{"compound": "monoclinic HfO2", "space_group": "P2_1/c", "system": "tungsten–vacancy defect pair (WHf–VO), charge 0, spin 1, on the O site with 4 Hf at a mean 2.20 Å, about C1 symmetry, nucleus: Hf with 6 O at 2.06 to 2.19 Å, 3.32 Å from the atom with the most spin", "method": "r2SCAN on HSE06 geometries", "atomic spin population (Voronoi partitioning) [electrons]": -0.001}
{"compound": "hexagonal GaN", "system": "boron–manganese defect pair (BGa–MnGa), charge +1, spin 3/2, about C1 symmetry, nucleus: Mn with 4 N at 1.87 to 1.94 Å, part of the defect and with the most spin", "method": "PBEsol on HSE06 geometries", "atomic spin population (Voronoi partitioning) [electrons]": 2.733}
{"compound": "zinc-blende GaAs", "space_group": "F-43m", "system": "gold incorporated on the gallium sublattice (AuGa), charge +1, spin 3/2, about C3v symmetry, nucleus: As with 3 Ga at 2.46 to 2.47 Å and 1 Au at 2.53 Å, 2.53 Å from the atom with the most spin", "method": "HSE06", "remark": "the ground state is unsure", "atomic spin population (Voronoi partitioning) [electrons]": 0.357, "PAW-sphere s spin population of the atom [electrons]": 0.008, "p contribution to the site's PAW-sphere spin magnetisation [electrons]": 0.190, "d-projected spin magnetization within the atom's PAW sphere [electrons]": 0.002}
{"compound": "hexagonal La2O3", "system": "fluorine–silicon defect pair (FO–SiLa), charge +1, spin 1/2, on the O site with 6 La at a mean 2.73 Å, about C1 symmetry, nucleus: F with 5 La at 2.55 to 2.89 Å, part of the defect, 2.73 Å from the atom with the most spin", "method": "HSE06", "remark": "this charge is never the stable one; the cell is far too small for this state", "atomic spin population (Voronoi partitioning) [electrons]": 0.002}
{"compound": "zinc-blende GaP", "space_group": "F-43m", "system": "magnesium–vacancy defect pair (MgGa–VP), charge -3, spin 1/2, about Cs symmetry, nucleus: P with 4 Ga at 2.36 to 2.38 Å, 6.27 Å from the atom with the most spin, mean of 2 alike", "method": "PBEsol on HSE06 geometries", "atomic spin population (Voronoi partitioning) [electrons]": 0.021}
{"compound": "diamond cubic Si", "space_group": "Fd-3m", "system": "Se on Si's site next to interstitial O, charge +1, spin 1/2, about Cs symmetry, nucleus: Si with 1 O at 1.60 Å, 2 Si at 2.32 Å and 1 Se at 2.44 Å, 4.09 Å from the atom with the most spin", "method": "DD-PBE0 on HSE06 geometries", "remark": "probably depends on the cell's size", "atomic spin population (Voronoi partitioning) [electrons]": 0.062}
{"compound": "4H-SiC", "space_group": "P6_3mc", "system": "niobium incorporated on the silicon sublattice (NbSi), 4H polytype, charge 0, spin 1/2, on the quasi-cubic site of Si, about C1 symmetry, nucleus: Nb with 4 C at 2.02 to 2.12 Å, part of the defect and with the most spin", "method": "HSE06", "remark": "not fully relaxed", "atomic spin population (Voronoi partitioning) [electrons]": 0.697, "PAW-sphere s spin population of the atom [electrons]": 0.007, "p contribution to the site's PAW-sphere spin magnetisation [electrons]": 0.003, "d-projected spin magnetization within the atom's PAW sphere [electrons]": 0.650}
{"compound": "alpha-quartz SiO2", "space_group": "P3221", "system": "Tc on Si's site, charge +1, spin 1, about C2 symmetry, nucleus: Tc with 4 O at 1.80 Å, part of the defect and with the most spin", "method": "r2SCAN on HSE06 geometries", "atomic spin population (Voronoi partitioning) [electrons]": 1.352}
{"compound": "α-Al2O3", "system": "yttrium–oxygen defect pair (Y_Al–O_i), charge -1, spin 1/2, about C1 symmetry, nucleus: Y with 7 O at 2.09 to 2.30 Å, part of the defect, 3.87 Å from the atom with the most spin", "method": "PBEsol on HSE06 geometries", "remark": "this charge is never the stable one", "atomic spin population (Voronoi partitioning) [electrons]": 0.015}
{"compound": "monoclinic ZrO2", "system": "carbon–niobium defect pair (CO–NbZr), charge 0, spin 1/2, on the O site with 4 Zr at a mean 2.21 Å, about C1 symmetry, nucleus: Zr with 6 O at 2.04 to 2.29 Å and 1 C at 2.38 Å, 2.38 Å from the atom with the most spin", "method": "DD-PBE0 on HSE06 geometries", "remark": "this charge is never the stable one", "atomic spin population (Voronoi partitioning) [electrons]": 0.072}
{"compound": "zircon (ZrSiO4)", "system": "fluorine–vacancy defect pair (FO–VO), charge -2, spin 1/2, about Cs symmetry, nucleus: Zr with 6 O at 2.11 to 2.33 Å and 1 F at 2.26 Å, 3.38 Å from the atom with the most spin", "method": "DD-PBE0 on HSE06 geometries", "atomic spin population (Voronoi partitioning) [electrons]": 0.020}
{"compound": "Si2N2O", "space_group": "Cmc21", "system": "Al on Si's site next to F on O's site, charge -1, spin 1/2, about C1 symmetry, nucleus: F with 1 Al at 1.84 Å and 1 Si at 1.93 Å, part of the defect, 1.93 Å from the atom with the most spin", "method": "r2SCAN on HSE06 geometries", "remark": "this charge is never the stable one", "atomic spin population (Voronoi partitioning) [electrons]": 0.154}
{"compound": "β-Si3N4", "space_group": "P6_3/m", "system": "oxygen–silicon defect pair (ON–SiN), charge -1, spin 1/2, on the N site with 3 Si at a mean 1.74 Å and the N site with 3 Si at a mean 1.74 Å, about C1 symmetry, nucleus: Si with 3 N at 1.74 to 1.78 Å and 1 Si at 2.19 Å, 4.72 Å from the atom with the most spin", "method": "r2SCAN on HSE06 geometries", "atomic spin population (Voronoi partitioning) [electrons]": 0.127}
{"compound": "InGaZnO4", "space_group": "P2/m", "system": "Hf on In's site next to Li on Zn's site, Ga and Zn ordered in rows, charge +1, spin 1/2, on the In site with 6 O at a mean 2.19 Å, about C1 symmetry, nucleus: Hf with 7 O at 2.05 to 2.36 Å, part of the defect, 4.34 Å from the atom with the most spin", "method": "DD-PBE0 on HSE06 geometries", "atomic spin population (Voronoi partitioning) [electrons]": 0.000}
{"compound": "wurtzite AlN", "space_group": "P63mc", "system": "Hf on Al's site next to Y on Al's site, charge 0, spin 1/2, about C1 symmetry, nucleus: Y with 5 N at 2.16 to 2.99 Å, part of the defect, 3.1 Å from the atom with the most spin", "method": "PBEsol on HSE06 geometries", "atomic spin population (Voronoi partitioning) [electrons]": 0.200}
{"compound": "zinc-blende SiGe", "space_group": "F-43m", "system": "rhenium incorporated on the silicon sublattice (ReSi), an ordered alloy, charge 0, spin 1/2, about D2d symmetry, nucleus: Si with 4 Ge at 2.40 to 2.41 Å, 3.94 Å from the atom with the most spin, mean of 4 alike", "method": "r2SCAN on HSE06 geometries", "atomic spin population (Voronoi partitioning) [electrons]": -0.005}